Calculated properties

We ran RPBE + Boltzmann transport with electron-phonon scattering on Li2PdAl (space group F-43m) (remark: the same calculation in r2SCAN missed its lab check) and found that its phonon-limited electrical resistivity at 295 K is 7.97 μΩ·cm and its electron mean free path λ at 295 K, from the ρλ product and the phonon-limited resistivity is 10.7 nm.
When a silicon dangling bond back-bonded to three carbon atoms near the interface of Al2O3 with the (0001) face of 4H-SiC (0.8 Å into the 4H-SiC from interface 1, the Si face, (0001), of 4H-SiC against Al2O3, total charge 0, reaction: Si• + HF → Si-F + H) is calculated with HISS (remark: one path at one site in one model; a route with other bond changes is lower; not checked against measurements), the transition-state energy relative to the isolated neutral dangling bond and gas-phase HF is 0.75 eV.
When an O atom (bonded to 2 In and 1 Ga; 1.91 Å from the defect) at interstitial H (charge +1; as a hydroxyl; nearest metals In at 2.5 Å, In at 2.7 Å, Ga at 2.7 Å, In at 2.8 Å and In at 2.9 Å) in amorphous multicomponent oxide with In, Ga and Zn cations in a mole ratio of 10:1:1 is calculated with r²SCAN (remark: such values missed their lab check; a learned potential made the glass; includes a lasting rearrangement of the glass), the electric quadrupole coupling constant C_Q of the O-17 nucleus is 4.87 MHz and the EFG tensor asymmetry is 0.23.
We ran ωB97X-D3(BJ) on gaseous MoO(SiH3)Cl2 and found that its permanent electric dipole moment (μ) is 0.25 D.
We ran r2SCAN+rVV10 on the reaction HfCl4 → HfCl3* + Cl* (dissociative adsorption) on bare InP(110) surface (1.47 nm² cell) and found that its Bader atomic charge Q(In) of the reacting atom in the transition-state structure is 1.11 e, its Bader atomic charge Q(P) of the reacting atom in the transition-state structure is -1.16 e, its Bader atomic charge Q(Hf) of the reacting atom in the transition-state structure is 2.28 e and its Bader atomic charge Q(Cl) of the reacting atom in the transition-state structure is -0.65 e.
When gaseous ReF3 is calculated with ωB97M(2)//PBE0-D3(BJ), the energy of the quintet relative to the triplet is 25.1 kJ/mol and the energy of the broken-symmetry singlet relative to the triplet is 36.5 kJ mol⁻¹.
When an O vacancy in amorphous Ga-Zn oxide (Ga:Zn = 1:5) (150-atom sample no. 7) is calculated with r²SCAN (remark: a learned potential made the glass; not checked against measurements; corrected for the glass's own relaxation), the migration energy for long-range transport measured from the global-minimum site, charge state +2 is 1.26 eV.
When the initial uptake of MoCl5 after the inhibitor butyl(dimethylamino)dimethylsilane (100 Pa; a full layer wherever it stays) on uncovered W(110) vs. NH2/NH-terminated amorphous Si3N4 (4.3 and 4.3 per nm² respectively) (precursor at 10 Pa) is calculated with transition-state theory on rev-vdW-DF2//r2SCAN+rVV10 (no better than guessing on published processes) (remark: this method missed its lab check on sticking probabilities; first steps on ideal surfaces, not a film's selectivity; one patch of a glass that a learned potential made; the limits are for a further step that takes 1 s or no time; the slab has a lower form; this approach missed its lab check on selectivity; uptake on Si3N4 may be too high; uptake on W(110) is rough), the lower limit of log10 of the uptake-rate ratio W(110)/Si3N4 at 550 °C is 0.4 and the maximum log10 ratio of uptake rates, W(110) over Si3N4, at 550 °C (upper bound) is 1.4.
When W_In with added H near the a-Al2O3/a-In3GaZn2O8 interface (0.3 Å into the amorphous In3GaZn2O8 from interface 1) is calculated with r²SCAN (remark: one site in one model; not checked against measurements), the hydrogen binding energy (positive when bound, relative to the free atom) for a charge-conserving reaction at q = +3 is 1.52 eV, the hydrogen binding energy (positive when bound, relative to the free atom) for a charge-conserving reaction at q = +2 is 2.53 eV, the binding energy with respect to atomic H (positive = exothermic binding) at E_F = E_V of amorphous In3GaZn2O8 is 3.32 eV, the E_b(H) at E_F = midgap of a-In3GaZn2O8 (vs. free H atom, E_b > 0 means bound) is 2.73 eV and the binding energy with respect to atomic H (positive = exothermic binding) at E_F = E_C of amorphous In3GaZn2O8 is 2.14 eV.
When the gas-phase dissociation WF5(OiPr)⁻ → WF4(OiPr) + F⁻ is calculated with ωB97M-V//ωB97X-D3(BJ) (remark: not checked against measurements), the fragmentation energy at 0 K is 4.06 eV.
When RuO4 adsorbed on a full inhibitor layer of pyridine (bound by pyridine → pyridine*; 2.5 per nm²) on clean Ru(0001) (1.57 nm² cell, gas at 10 Pa) is calculated with transition-state theory on r2SCAN+rVV10 (remark: not checked against measurements; with estimated vibrations), the common logarithm of the fraction of sites occupied by the intact molecule at equilibrium at 250 °C, disregarding reactions is 0.0.
We ran HISS on defect complex V_O + 2 H near the heterointerface of an amorphous SiO2 film on amorphous InGaZnO4 (1.3 Å into the amorphous InGaZnO4 from interface 1) (remark: one site in one model; not checked against measurements) and found that its passivation energy gain relative to 2 free H atoms (positive = bound), for the Fermi level at E_C in a-InGaZnO4 is 5.25 eV.